First-principles data

Crystal & Case & Method & ⟨r(Mn–O_carboxyl)⟩ [Å] & Average manganese–hydroxide bond distance [Å] & Average Mn–OH₂ bond length [Å] & n$_{HB}$ donated to outer-shell waters & Number of H-bonds accepted by the solute from the outer waters \\
\hline
aqueous [Mn(C3H2O4)(OH)(H2O)4]⁻ & octahedral, sextet, ligand bound by 1 carboxyl O; ligand, in any protonation state: malonate & B3LYP-D4/C-PCM with 12 explicit outer waters & 2.234 & 2.093 & 2.268 & 6 & 10 \\